Q: What does ωB97M-V//PBE0-D3(BJ) give for the gas-phase reaction SiF3(NEt2) → SiHF3 + EtN=CHMe (remark: not checked against measurements)?
A: The activation enthalpy at 298 K (one step) is 292.7 kJ/mol, the Gibbs energy of activation at 298 K and 1 bar (one step) is 295 kJ/mol, the Gibbs energy of activation at 500 K and 1 bar (one step) is 297 kJ/mol and the Gibbs energy of activation at 700 K and 1 bar (one step) is 298 kJ/mol.

Task: estimate the r2SCAN+rVV10 result for one triplet O2 molecule in fluorinated silicate glass (SiOF) containing 7 at.% F (Si36F8O68 cell) (single-cell bottleneck, ring: 8 Si + 8 O, centre to nearest atom of unperturbed glass: 2.46 Å, shortest contact: O–O 2.63 Å) (remark: not checked against measurements; the glass is a bond-switching model; the search can miss sites where the gas takes an electron or reacts; the top is approximate, as no saddle converged).
Answer: barrier to permeation (highest point of the easiest path through the glass, relative to the free gas) 0.09 eV, barrier to diffusion (highest point of the easiest path through the glass, relative to the lowest site) 0.36 eV and zero-point correction to the barrier to permeation 0.03 eV

Q: What does scalar-relativistic Hartree-Fock give for the Cr–Lu pair (neutral atoms, isolated) (zero of energy at infinitely separated atoms, lowest electronic state obtained) (remark: not checked against measurements)?
A: The interaction energy (2.2 Å apart) is 2.039 eV and the interaction energy (2.4 Å apart) is 0.963 eV.

Q: What does PBEsol ΔSCF on r2SCAN+rVV10 geometries give for a surface O atom (bonded to 3 Hf; 2.8 Å below the surface's top heavy atom; one of 9 alike) of chlorinated monoclinic HfO2(-111), with 2.3 terminal Cl and 6.9 bridging Cl per nm² (remark: its lab check passed, but had no case like this)?
A: The core-level O 1s binding energy (from the vacuum level, calibrated to one measured line) is 536.73 eV and the core-level O 1s binding-energy shift (relative to the substrate's own line) is -0.33 eV.

Task: estimate the a mean-field microkinetic model on r2SCAN+rVV10//rev-vdW-DF2 (worse than guessing on published processes) result for thermal ABC-type ALD of IrAl (A = Ir(CH2CHCH2)3, B = AlCl3, C = H2) on Al/Ir-terminated IrAl(110) (doses: 10 Pa for 2 s then 100 Pa for 10 s then 100 Pa for 10 s, with 5 s purges) (remark: this model missed its lab check; the model has no sink for the precursor's carbon, so any that stays limits growth).
Answer: lowest temperature of the ALD window (scanned from 50 to 400 °C) 325 °C

Q: What does DFT-r2SCAN give for P at the symmetric [1-100] tilt grain boundary with (11-22) boundary plane in hcp Ru (replacing the least crowded ruthenium atom, one solute atom for every 0.95 nm²) (remark: this method missed its lab check)?
A: The segregation energy from a substitutional site in bulk Ru (negative if bound) is -0.31 eV.

Q: What does optB88-vdW//rev-vdW-DF2 give for the decomposition of adsorbed cyclic CH(SiH2)CHCHCHCH to adsorbed cyclopentadienyl and adsorbed SiH2 on the silicon-terminated (011) surface of IrSi (axes ordered b < a < c) (remark: not checked against measurements)?
A: The reaction energy (each species adsorbed separately) is 0.23 eV.

Q: What does DFT-PBEsol give for a NaCl-type MgO–CaO superlattice with (001) orientation (2 and 2 cation planes in turn, stress-free, space group P4/nmm, pseudocubic axes a ≤ b, single domain at 0 K and fixed strain) (remark: not checked against measurements; r2SCAN+rVV10 misses the rise in permittivity seen in real (Be,Mg)O films)?
A: The permittivity between fields of ±1 MV/cm (normal to the layers) is 11.6, the polarization induced by 1 MV/cm (normal to the layers) is 0.94 μC/cm² and the energy density stored at 1 MV/cm (normal to the layers) is 0.47 J/cm³.